Calculated properties

| crystal | symmetry | system | functional | result |
|---|---|---|---|---|
| Ag$_4$Au$_2$InSn intermetallic | P3m1, No. 156 | 1 + 1 superlattice | DFT-LDA | density of states within about 0.4 eV of the Fermi level 0.273 states/eV per atom; elastic constant C11 153.6 GPa; elastic constant C12 112.8 GPa; elastic constant C13 83.94 GPa; elastic constant C33 178.6 GPa; elastic constant C44 -1.23 GPa |
| Er$_2$B$_3$C$_2$ | Cmmm, No. 65 | - | hybrid DFT (HSE06) | theoretical band gap 0.00 eV |
| Ta$_4$ReWMnCr | Pmm2, No. 25 | 3 + 3 superlattice | HISS+SOC | density of states within about 0.4 eV of the Fermi level 0.383 states/eV per atom |
| Zr2PtCo3Si2Ge2 | Pm | 2 + 2 superlattice | MS0 | density of states within about 0.4 eV of the Fermi level 0.425 states/eV per atom |